Calculated properties

AgInSSe in I2_12_12_1, #24
functional: PBEsol
highest zone-centre vibration of the computed cell: 299.6 cm⁻¹
energy of mixing from AgInSe2 and AgInS2 in the I-42d structure: 2.895 meV/atom

Cu2Hg2In2S3Te3 in P1, #1
functional: r2SCAN
highest zone-centre vibration of the computed cell: 285.2 cm⁻¹
energy of mixing from CuHgInTe3 and CuHgInS3 in the Cm structure: 26.45 meV/atom

CoGaK2O4 in Pm, #6, in the unit cell of K2AuCoO4
functional: PBEsol
highest zone-centre vibration of the computed cell: 639.6 cm⁻¹
largest spin moment on one atom: 1.564 μB

LaLiSSe2Sr in Cmcm, #63
functional: r2SCAN
highest zone-centre vibration of the computed cell: 422.9 cm⁻¹

AuC4N3 in Ima2
functional: rVV10
highest zone-centre vibration of the computed cell: 2253 cm⁻¹

Al2NiS4 in C2/m, #12, in the unit cell of NiGa2S4
functional: r²SCAN+rVV10
highest zone-centre vibration of the computed cell: 584.7 cm⁻¹
largest spin moment on one atom: 1.437 μB

Au6NbS8Ta in P-4m2, #115
functional: PET-MAD-S 1.6 (machine-learned potential)
highest zone-centre vibration of the computed cell: 391.8 cm⁻¹

Al2GaInP2Sb2 in Pm, #6
functional: HSE06
highest zone-centre vibration of the computed cell: 437.0 cm⁻¹
energy of mixing from GaAlPSb and InAlPSb in the Pmc21 structure: 10.33 meV/atom

AgCuIn2S4 in I-4, #82
functional: r2SCAN
highest zone-centre vibration of the computed cell: 319.4 cm⁻¹

Bi7AsS12 in Pm
functional: r²SCAN+D3(BJ)
highest zone-centre vibration of the computed cell: 363.5 cm⁻¹

C5GeSi6 in P31m, #157
functional: PET-OMat-S (machine-learned potential)
highest zone-centre vibration of the computed cell: 792.9 cm⁻¹
energy of mixing from SiC and SiGe in the P63mc structure: 200.6 meV/atom

Hg3STe2 in C2, #5
functional: PBEsol
highest zone-centre vibration of the computed cell: 304.6 cm⁻¹

Y4In2O9 in Cm
functional: PBEsol
highest zone-centre vibration of the computed cell: 610.8 cm⁻¹

Zn4N in Pm-3m
functional: MACE-MPA-0 (machine-learned potential)
highest zone-centre vibration of the computed cell: 357.9 cm⁻¹

Al3NbNiW in R3m, #160
functional: HSE06
highest zone-centre vibration of the computed cell: 571.3 cm⁻¹
energy of mixing from W2NiAl3 and Nb2NiAl3 in the R-3m structure: -34.53 meV/atom

fluorite zirconia
functional: PBEsol
highest zone-centre vibration of the computed cell: 677.6 cm⁻¹

ClH2S2Y in P2_1/m, #11
functional: r2SCAN
highest zone-centre vibration of the computed cell: 2676 cm⁻¹

CsRb3HFBr2 in Pm
functional: r2SCAN
highest zone-centre vibration of the computed cell: 567.7 cm⁻¹
energy of mixing from Rb4HFBr2 and Cs4HFBr2 in the P2/m structure: 2.157 meV/atom

BrCl3I2Rb2Sn in Fmm2, #42
functional: r2SCAN
highest zone-centre vibration of the computed cell: 286.7 cm⁻¹

MoS2Se2W in Cm, #8
functional: rVV10
highest zone-centre vibration of the computed cell: 404.7 cm⁻¹
energy of mixing from MoSSe and WSSe in the Cm structure: -2.479 meV/atom

HfMg2O6Ti in R3, #146
functional: r2SCAN
highest zone-centre vibration of the computed cell: 773.3 cm⁻¹
energy of mixing from MgTiO3 and MgHfO3 in the R3c structure: 13.99 meV/atom

Sn2Sb2Te5 in Cm
functional: MACE-MPA-0 (machine-learned potential)
highest zone-centre vibration of the computed cell: 131.6 cm⁻¹

SbGaO3 in Pcca
functional: r2SCAN
highest zone-centre vibration of the computed cell: 805.7 cm⁻¹

CaMgO8W2 in I-4, #82
functional: r2SCAN
highest zone-centre vibration of the computed cell: 919.6 cm⁻¹

LiSScTe in P3m1, #156
functional: PBEsol
highest zone-centre vibration of the computed cell: 395.9 cm⁻¹

CsNaTe in P4/nmm, #129
functional: PBEsol
highest zone-centre vibration of the computed cell: 179.0 cm⁻¹

AlMg2Ti in F222, #22
functional: MACE-MPA-0 (machine-learned potential)
highest zone-centre vibration of the computed cell: 285.5 cm⁻¹
energy of mixing from Ti3Al and Mg3Al in the I4/mmm structure: 107.4 meV/atom

BeS in R-3m
functional: PBEsol+D3(BJ)
highest zone-centre vibration of the computed cell: 694.2 cm⁻¹

FeGa2S4 in C2/m
functional: rVV10
highest zone-centre vibration of the computed cell: 415.6 cm⁻¹

CdInSr in Imm2, #44
functional: SevenNet-0 (machine-learned potential)
highest zone-centre vibration of the computed cell: 108.9 cm⁻¹

O6SnSr2Ti in I4/m, #87
functional: vdW-DF3-opt2
highest zone-centre vibration of the computed cell: 774.9 cm⁻¹

AlGa2InO6 in P1, #1
functional: HSE06
highest zone-centre vibration of the computed cell: 769.2 cm⁻¹
energy of mixing from In3AlO6 and Ga3AlO6 in the R-3 structure: 25.54 meV/atom